First-principles data

With HSE03, we obtain for the (10-11) face of rhombohedral Ta5Nb2Co6 in R-3m (8.4 Å slab) (remark: doubtful: it includes the strain energy of another functional's geometry) a surface energy of 3.1 J/m2.
With SOGGA, we obtain for the (110) face of cubic MgAg2Cu in Fm-3m (4.4 Å slab) (remark: doubtful: it includes the strain energy of another functional's geometry) a surface energy of 1.2 J/m2.
With PET-MAD-S 1.6 (machine-learned potential), we obtain for the (010) face of orthorhombic Ca2In in Pnma (8.0 Å slab) a surface energy of 0.7 J/m2.
With WC, we obtain for the (111) face of cubic Rh3Sn in Pm-3m (4.5 Å slab) (remark: doubtful: it includes the strain energy of another functional's geometry) a surface energy of 1.6 J/m2.
Calculations on the (110) face of tetragonal ScTa4Fe5 in P4/mmm (8.6 Å slab) with HISS (remark: doubtful: it includes the strain energy of another functional's geometry) yield a surface energy of 2.3 J/m2.
With HSE, we obtain for the (11-20) face of trigonal NaGeBiTe3 in P3m1 (4.3 Å slab) a surface energy of 0.2 J/m2.
With HSE12s, we obtain for the (010) face of monoclinic Y6N5F in C2/m (5.2 Å slab) (remark: doubtful: it includes the strain energy of another functional's geometry) a surface energy of 3.0 J/m2.
With optB88-vdW, we obtain for the (100) face of tetragonal Pd2CuIn in I4/mmm (4.1 Å slab) (remark: doubtful: it includes the strain energy of another functional's geometry) a surface energy of 1.4 J/m2.
With HSE, we obtain for the (001) face of monoclinic Sr3Pd2Ge4 in C2/m (17.5 Å slab) (remark: doubtful: it includes the strain energy of another functional's geometry) a surface energy of 0.8 J/m2.
With DFT-LDA, we obtain for the (10-10) surface of Li3LaAs2 in P-3m1 (18.7 Å film) (remark: doubtful: it includes the strain energy of another functional's geometry) a surface energy of 1.2 J/m2.
Calculations on the (010) face of monoclinic In3PSb2 in Cm (13.4 Å slab) with WC (remark: doubtful: it includes the strain energy of another functional's geometry) yield a surface energy of 0.5 J/m2.
With HISS, we obtain for the (001) surface of ZnSiO3 in Pnma (9.6 Å film) (remark: doubtful: it includes the strain energy of another functional's geometry) a surface energy of 1.4 J/m2.
Calculations on the (11-20) face of trigonal Mg2PbS3 in P-3m1 (3.8 Å slab) with r²SCAN+D3(BJ) (remark: doubtful: it includes the strain energy of another functional's geometry) yield a surface energy of 0.5 J/m2.
Calculations on the (010) face of monoclinic LaNb2O6 in C2/m (8.1 Å slab) with SevenNet-0 (machine-learned potential) yield a surface energy of 0.6 J/m2.
Calculations on the (100) face of tetragonal ScMnSi in P4/nmm (3.7 Å slab) with GGA-PBEsol yield a surface energy of 2.1 J/m2.
With r²SCAN, we obtain for the (010) face of monoclinic Sr5CaO6 in C2/m (5.4 Å slab) a surface energy of 1.4 J/m2.